Task: estimate the DFT-PBEsol result for ordered NaTa0.5Nb0.5O3 (Fm-3m) (remark: doubtful).
Answer: conduction-band effective mass 0.39 m_0

Task: estimate the hybrid DFT (HSE06) result for the (010) facet of Ge2SiC3 (Cm) (9.6 Å film).
Answer: calculated lowest direct band-gap energy E_dir 0.712 eV

Q: What does HSE06@PBE give for ordered Al0.5In0.125Ga0.375N (P-4)?
A: The calculated energy band gap is 3.49 eV.

Task: estimate the DFT-PBE result for the (001) facet of LaMnSi2 (Cmcm) (4.0 Å film).
Answer: work function Φ 3.46 eV

Task: estimate the DFT-PBE result for V(Ga)^× (site 2 of 2) in ordered In0.5GaAl0.5O3 (R3) (40-atom cell).
Answer: calculated largest eigenvalue gap in the neighborhood of the Fermi level 1.943 eV and calculated gap between the highest occupied and lowest unoccupied levels 0.093 eV

Q: What does DFT-PBE give for B(N) (site 2 of 6) in TiMo3CN3 (P3m1) (5.56% B)?
A: The density of electronic states g(E) within roughly 0.4 eV on either side of the Fermi level is 0.438 states/eV per atom.

Task: estimate the PBE+D3 result for a sheet of Al2SeS (R3m) (2 layers) (remark: doubtful).
Answer: ionization potential (IP) 5.79 eV

Task: estimate the DFT-PBEsol result for VSn2MoO8 (Imm2).
Answer: Sn–neighbour distance averaged over the 6 closest atoms 2.068 Å